DFT results

| Formula | System | Functional | Remark | Saturation coverage (until sites run out or further molecules gain over 1.5 eV less than the first) [molecules per nm²] |
|---|---|---|---|---|
| bare molybdenum(110) | inhibitor layer of bis(dimethylamino)dimethylsilane (bound by SiMe2(NMe2)2 → SiC6H17N2* + ½ H2), 1.54 nm² supercell | optB88-vdW//r2SCAN+rVV10 | r2SCAN+rVV10 missed its lab check on layers' densities and losses; the full layer is bonded otherwise than a lone molecule | 2.0 |